[r2SCAN+rVV10 shifted to the HSE06 gap] hydrazinium pentazolate (space group P21/c, No. 14): direct absorption onset at α = 1 μm⁻¹ = 6.83 eV, calculated onset energy in excess of the band gap E_g = 0.09 eV, direct absorption onset at α = 10 μm⁻¹ = 7.58 eV, 589 nm absorption coefficient due to k-conserving transitions = 0.00 per μm, ideal solar cell efficiency for a 0.5 μm thick absorber with direct absorption only = 0.0 %
[DFT (r2SCAN)] Sr4AgAu3 (space group Pmm2, No. 25): silver 4d occupation number per atom = 9.9, band center ε_4d − E_F of occupied Ag states = -5.14 eV, gold 5d occupation number per atom = 9.9, band center ε_5d − E_F of occupied Au states = -4.69 eV
[hybrid DFT (HSE06)] TiSnO4 (space group I41md, No. 109): calculated electronic band gap = 3.44 eV
[DFT (r2SCAN)] PdAgZn2 (space group P4/mmm): plasma frequency ω_p = 8.38 eV, r.m.s. Fermi speed = 11.3 ×10⁵ m/s, ρ_0 × λ = 8.18 ×10⁻¹⁶ Ω m², ħω_p,min = 8.20 eV, ħω_p (max) = 8.71 eV, ρ × λ (best axis) = 8.09 ×10⁻¹⁶ Ω m²
[r2SCAN+U+rVV10] ferric fluoride (space group R-3, No. 148): DOS effective mass m_d* of the conduction band = 33 m_e, N_C (300 K) = 4.8e+21 cm^-3, spacing of the two lowest conduction bands in the spin channel of the CBM = 0.01 eV, effective hole mass = 17 m_e, hole DOS effective mass = 17 m_e, effective density of states for holes at room temperature = 1.7e+21 cm^-3
[DFT (r2SCAN)] Zr6MoIn5 (space group P2/m, No. 10): optical absorption per unit volume of a small spherical particle in water between 400 and 700 nm = 13 μm²/μm³, optical absorption per unit volume of a small spherical particle in water between 700 and 1350 nm = 4.9 μm²/μm³
[DFT (r2SCAN)] SrSn4(PO4)6 (space group R-3, No. 148): tin 5s occupation number per atom = 0.6, centre of gravity of the occupied Sn 5s states with respect to the top of the valence band = -8.11 eV, tin 5p occupation number per atom = 0.9, centre of gravity of the occupied Sn 5p states with respect to the top of the valence band = -5.51 eV, phosphorus 3p occupation number per atom = 1.0, centre of gravity of the occupied P 3p states with respect to the top of the valence band = -4.89 eV
[DFT (r2SCAN)] Zr2CuIn (space group I4/mmm, No. 139): color coordinate L* = 74, a* (CIELAB colour) = 3, b* coordinate in CIELAB colour space = 1, metric chroma C*_ab = 3
[DFT (r2SCAN)] TiPdPt2 (space group P4/mmm): average Bader volume per Ti atom = 9.0 Å3, average Bader volume per Pd atom = 15.1 Å3, average Bader volume per Pt atom = 17.9 Å3
[r2SCAN+U] Zn2VO4 (space group Imma, No. 74): DOS effective mass m_d* of the conduction band = 9.8 m_e, N_C (300 K) = 7.7e+20 cm^-3, spacing of the two lowest conduction bands in the spin channel of the CBM = 0.00 eV, effective hole mass = 5.5 m_e, hole DOS effective mass = 11 m_e, effective density of states for holes at room temperature = 8.8e+20 cm^-3
[hybrid DFT (HSE06)] Rb2SiOSe2 (space group C2/m): calculated electronic band gap = 3.81 eV
[DFT (r2SCAN)] Ti4Rh3Pd (space group Pmma, No. 51): calculated electronic band gap = 0.00 eV
[DFT (r2SCAN)] TiPd4Au2 (space group C2/m, No. 12): K_0 = 177 GPa
[DFT (r2SCAN)] Tl2PbCu(NO2)6 (space group Fmmm, No. 69): electron band mass = 1.40 m_e
[r2SCAN+U] AgCuO2 (space group P2/m): plasma frequency ω_p = 2.62 eV, r.m.s. Fermi speed = 3.11 ×10⁵ m/s, ρ_0 × λ = 23.9 ×10⁻¹⁶ Ω m², ħω_p,min = 1.10 eV, ħω_p (max) = 3.66 eV, ρ × λ (best axis) = 12.2 ×10⁻¹⁶ Ω m²
[hybrid DFT (HSE06)] C32H28N2O6S2 (space group P-1, No. 2): calculated minimum direct band gap = 3.12 eV, calculated band gap with SOC = 3.10 eV